Computed values

Ruthenium-99 Mössbauer spectra of tetragonal Ga$_{4}$PdRu$_{2}$ in I4/mmm, No. 139 was studied in r²SCAN, where its chemical isomer shift of Ru relative to ruthenium metal equals -0.58 mm/s, its ruthenium nuclear quadrupole coupling e²Qq equals 0.36 mm/s, its ruthenium electric field gradient (V$_{zz}$) equals 4.60 ×10²¹ V/m² and its Ru quadrupolar asymmetry parameter η$_{Q}$ equals 0.65. Within r²SCAN, Ru-99 Moessbauer spectrometry of RuBaK₂O₄ in I4̄m2, #119 is found to have a chemical isomer shift of Ru relative to ruthenium metal of 0.42 mm/s, a ruthenium nuclear quadrupole coupling e²Qq of 0.10 mm/s, a ruthenium electric field gradient (V$_{zz}$) of 1.23 ×10²¹ V/m² and a Ru quadrupolar asymmetry parameter η$_{Q}$ of 0.00. Ruthenium-99 Mössbauer spectra of orthorhombic RuFe$_{5}$V$_{6}$ in Immm, No. 71 was studied in r²SCAN, where its chemical isomer shift of Ru relative to ruthenium metal equals 0.34 mm/s, its ruthenium nuclear quadrupole coupling e²Qq equals 0.04 mm/s, its ruthenium electric field gradient (V$_{zz}$) equals 0.53 ×10²¹ V/m² and its Ru quadrupolar asymmetry parameter η$_{Q}$ equals 0.19. Ruthenium-99 Mössbauer spectra of hexagonal RuScAs in P-62m, No. 189 was studied in r²SCAN, where its chemical isomer shift of Ru relative to ruthenium metal equals -0.52 mm/s, its ruthenium nuclear quadrupole coupling e²Qq equals -0.11 mm/s, its ruthenium electric field gradient (V$_{zz}$) equals -1.47 ×10²¹ V/m² and its Ru quadrupolar asymmetry parameter η$_{Q}$ equals 0.71. Within r²SCAN, Ru-99 Moessbauer spectrometry of Ru₂EuAs₂ in I4/mmm, #139 is found to have a chemical isomer shift of Ru relative to ruthenium metal of -0.57 mm/s, a ruthenium nuclear quadrupole coupling e²Qq of 0.20 mm/s, a ruthenium electric field gradient (V$_{zz}$) of 2.53 ×10²¹ V/m² and a Ru quadrupolar asymmetry parameter η$_{Q}$ of 0.00. Within r²SCAN, ruthenium-99 Mössbauer spectra of tetragonal Rh$_{2}$RuHfB in P4/mmm, No. 123 is found to have a chemical isomer shift of Ru relative to ruthenium metal of -0.31 mm/s, a ruthenium nuclear quadrupole coupling e²Qq of -0.47 mm/s, a ruthenium electric field gradient (V$_{zz}$) of -6.10 ×10²¹ V/m² and a Ru quadrupolar asymmetry parameter η$_{Q}$ of 0.00. Within r²SCAN, ruthenium-99 Mössbauer spectra of monoclinic BiRuY$_{4}$ in C2/c, No. 15 is found to have a chemical isomer shift of Ru relative to ruthenium metal of 0.15 mm/s, a ruthenium nuclear quadrupole coupling e²Qq of -0.73 mm/s, a ruthenium electric field gradient (V$_{zz}$) of -9.37 ×10²¹ V/m² and a Ru quadrupolar asymmetry parameter η$_{Q}$ of 0.14. Within r²SCAN, ruthenium-99 Mössbauer spectra of orthorhombic GaPtRuMg in Pmmm, No. 47 is found to have a chemical isomer shift of Ru relative to ruthenium metal of -0.62 mm/s, a ruthenium nuclear quadrupole coupling e²Qq of 0.22 mm/s, a ruthenium electric field gradient (V$_{zz}$) of 2.82 ×10²¹ V/m² and a Ru quadrupolar asymmetry parameter η$_{Q}$ of 0.59. Within r²SCAN, ruthenium-99 Mössbauer spectra of tetragonal Cu$_{3}$RuLa$_{2}$Ge$_{4}$ in P-4m2, No. 115 is found to have a chemical isomer shift of Ru relative to ruthenium metal of -0.38 mm/s, a ruthenium nuclear quadrupole coupling e²Qq of -0.46 mm/s, a ruthenium electric field gradient (V$_{zz}$) of -5.96 ×10²¹ V/m² and a Ru quadrupolar asymmetry parameter η$_{Q}$ of 0.00. Within r²SCAN, ruthenium-99 Mössbauer spectra of cubic RuHfSr$_{2}$O$_{6}$ in Fm-3m, No. 225 is found to have a chemical isomer shift of Ru relative to ruthenium metal of -0.21 mm/s and a ruthenium nuclear quadrupole coupling e²Qq of 0.00 mm/s. Ruthenium-99 Mössbauer spectra of orthorhombic IrRuFeW in Pmmm, No. 47 was studied in r²SCAN, where its chemical isomer shift of Ru relative to ruthenium metal equals -0.05 mm/s, its ruthenium nuclear quadrupole coupling e²Qq equals 0.35 mm/s, its ruthenium electric field gradient (V$_{zz}$) equals 4.50 ×10²¹ V/m² and its Ru quadrupolar asymmetry parameter η$_{Q}$ equals 0.24. Within r²SCAN, the 99Ru Mössbauer spectrum of Mn6FeRu in Cmmm is found to have a chemical isomer shift of Ru relative to ruthenium metal of -0.10 mm/s, a ruthenium nuclear quadrupole coupling e²Qq of -0.03 mm/s, a ruthenium electric field gradient (V$_{zz}$) of -0.33 ×10²¹ V/m² and a Ru quadrupolar asymmetry parameter η$_{Q}$ of 0.75. Within r²SCAN, the 99Ru Mössbauer spectrum of Sc2Ru3Cu in R-3m is found to have a chemical isomer shift of Ru relative to ruthenium metal of 0.16 mm/s, a ruthenium nuclear quadrupole coupling e²Qq of 0.29 mm/s, a ruthenium electric field gradient (V$_{zz}$) of 3.72 ×10²¹ V/m² and a Ru quadrupolar asymmetry parameter η$_{Q}$ of 0.50. Ruthenium-99 Mössbauer spectra of orthorhombic RuTeSe in Fdd2, No. 43 was studied in r²SCAN, where its chemical isomer shift of Ru relative to ruthenium metal equals -0.55 mm/s, its ruthenium nuclear quadrupole coupling e²Qq equals -0.53 mm/s, its ruthenium electric field gradient (V$_{zz}$) equals -6.79 ×10²¹ V/m² and its Ru quadrupolar asymmetry parameter η$_{Q}$ equals 0.58. The 99Ru Mössbauer spectrum of NiRuAl2 in Fm-3m was studied in r²SCAN, where its chemical isomer shift of Ru relative to ruthenium metal equals -0.34 mm/s and its ruthenium nuclear quadrupole coupling e²Qq equals 0.00 mm/s. Ruthenium-99 Mössbauer spectra of orthorhombic Cu$_{5}$RuSc$_{6}$ in Cmmm, No. 65 was studied in r²SCAN, where its chemical isomer shift of Ru relative to ruthenium metal equals 0.13 mm/s, its ruthenium nuclear quadrupole coupling e²Qq equals 0.13 mm/s, its ruthenium electric field gradient (V$_{zz}$) equals 1.67 ×10²¹ V/m² and its Ru quadrupolar asymmetry parameter η$_{Q}$ equals 0.19.